compound & space group & system & theory & result \\
\hline
Ag2ZnSiTe4 & I-4 & - & r2SCAN+rVV10 & phonon thermal conductivity κph in the direction where it is highest, from the Boltzmann equation with r2SCAN at room temperature 1.15 W/m·K \\
Ga4SnSb2Te & I-42m & - & r2SCAN & phonon thermal conductivity κph in the direction where it is highest, from the Boltzmann equation with r2SCAN at room temperature 14.06 W/m·K; κL(isotopically pure)/κL(natural) − 1 (r2SCAN, 300 K) 1.96 % \\
NdHfSbO6 & P312 & - & r2SCAN & phonon thermal conductivity κph in the direction where it is highest, from the Boltzmann equation with r2SCAN at room temperature 7.65 W/m·K \\
Li3VS4 & I-42m & temperature: 300, grain: 20 & r2SCAN & phonon thermal conductivity κph in the direction where it is highest, from the Boltzmann equation with r2SCAN at room temperature 4.67 W/m·K; κL (avg., isotopically pure, 300 K, r2SCAN-BTE) 4.49 W/m·K; four-phonon (4ph) share of scattering among the phonons responsible for heat transport at room temperature from the Peierls–Boltzmann equation in r2SCAN 28.9 %; phonon MFP at 50% of cumulative κL at room temperature from the Boltzmann transport equation with r2SCAN 33.0 nm; r2SCAN phonon thermal conductivity in the a direction at room temperature from Boltzmann transport theory 4.67 W/m·K; phonon thermal conductivity along b at room temperature from r²SCAN Boltzmann transport calculations 4.67 W/m·K \\
Sc3GaS6 & R3 & - & r2SCAN & phonon thermal conductivity κph in the direction where it is highest, from the Boltzmann equation with r2SCAN at room temperature 1.57 W/m·K \\
BiAlTeO6 & P312 & - & r2SCAN & phonon thermal conductivity κph in the direction where it is highest, from the Boltzmann equation with r2SCAN at room temperature 7.34 W/m·K \\
MgP2 & Pna21 & - & r2SCAN & phonon thermal conductivity κph in the direction where it is highest, from the Boltzmann equation with r2SCAN at room temperature 14.94 W/m·K \\
ZnSnSbP & Cc & - & r2SCAN & phonon thermal conductivity κph in the direction where it is highest, from the Boltzmann equation with r2SCAN at room temperature 13.59 W/m·K; κL(isotopically pure)/κL(natural) − 1 (r2SCAN, 300 K) 5.44 % \\
LuInO3 & P63cm & - & r2SCAN & phonon thermal conductivity κph in the direction where it is highest, from the Boltzmann equation with r2SCAN at room temperature 10.71 W/m·K \\
Ra5Ta4O15 & P-3m1 & - & r2SCAN & phonon thermal conductivity κph in the direction where it is highest, from the Boltzmann equation with r2SCAN at room temperature 3.08 W/m·K \\
Cu2HgSiS4 & Pmn21 & - & r2SCAN+rVV10 & phonon thermal conductivity κph in the direction where it is highest, from the Boltzmann equation with r2SCAN at room temperature 1.76 W/m·K \\
CsLiZnTe2 & I-4m2 & - & r2SCAN+rVV10 & phonon thermal conductivity κph in the direction where it is highest, from the Boltzmann equation with r2SCAN at room temperature 2.12 W/m·K \\
BeCdSn2As4 & I-42m & - & r2SCAN+rVV10 & phonon thermal conductivity κph in the direction where it is highest, from the Boltzmann equation with r2SCAN at room temperature 14.97 W/m·K \\
zinc orthovanadate & Cmce & - & r2SCAN & phonon thermal conductivity κph in the direction where it is highest, from the Boltzmann equation with r2SCAN at room temperature 3.84 W/m·K \\
thorium tellurite & P21/c & - & r2SCAN & phonon thermal conductivity κph in the direction where it is highest, from the Boltzmann equation with r2SCAN at room temperature 1.72 W/m·K \\
aluminum arsenide & - & - & r2SCAN & phonon thermal conductivity κph in the direction where it is highest, from the Boltzmann equation with r2SCAN at room temperature 101.93 W/m·K \\
CdZn2Te3 & Imm2 & temperature: 300 & r2SCAN+rVV10 & phonon thermal conductivity κph in the direction where it is highest, from the Boltzmann equation with r2SCAN at room temperature 7.39 W/m·K; κL (avg., isotopically pure, 300 K, r2SCAN-BTE) 6.96 W/m·K; Γ_4ph/Γ_total of heat-carrying phonons (r2SCAN+vdW, 300 K) 19.6 %; phonon MFP at 50% of cumulative κL at room temperature from the Boltzmann transport equation with r2SCAN 160.0 nm; r2SCAN phonon thermal conductivity in the a direction at room temperature from Boltzmann transport theory 7.39 W/m·K; phonon thermal conductivity along b at room temperature from r²SCAN Boltzmann transport calculations 6.31 W/m·K \\
K2NiF4-type barium orthostannate & - & - & r2SCAN & phonon thermal conductivity κph in the direction where it is highest, from the Boltzmann equation with r2SCAN at room temperature 6.64 W/m·K \\
ThZnAsN & R-3m & - & r2SCAN & phonon thermal conductivity κph in the direction where it is highest, from the Boltzmann equation with r2SCAN at room temperature 10.05 W/m·K \\
K2ZnS2 & Ibam & - & r2SCAN & phonon thermal conductivity κph in the direction where it is highest, from the Boltzmann equation with r2SCAN at room temperature 2.33 W/m·K \\
Mg2GaSbO6 & R3 & - & r2SCAN & phonon thermal conductivity κph in the direction where it is highest, from the Boltzmann equation with r2SCAN at room temperature 13.62 W/m·K \\
cadmium thiogallate (CdGa2S4) & - & temperature: 300 & r2SCAN & phonon thermal conductivity κph in the direction where it is highest, from the Boltzmann equation with r2SCAN at room temperature 7.79 W/m·K; κL (avg., isotopically pure, 300 K, r2SCAN-BTE) 7.78 W/m·K; four-phonon (4ph) share of scattering among the phonons responsible for heat transport at room temperature from the Peierls–Boltzmann equation in r2SCAN 11.0 %; phonon MFP at 50% of cumulative κL at room temperature from the Boltzmann transport equation with r2SCAN 132.1 nm; r2SCAN phonon thermal conductivity in the a direction at room temperature from Boltzmann transport theory 7.47 W/m·K; phonon thermal conductivity along b at room temperature from r²SCAN Boltzmann transport calculations 7.47 W/m·K \\
Ga2GeO5 & I41/amd & - & r2SCAN & phonon thermal conductivity κph in the direction where it is highest, from the Boltzmann equation with r2SCAN at room temperature 5.53 W/m·K \\
Ba2Sn3O8 & C2/m & - & r2SCAN & phonon thermal conductivity κph in the direction where it is highest, from the Boltzmann equation with r2SCAN at room temperature 8.08 W/m·K \\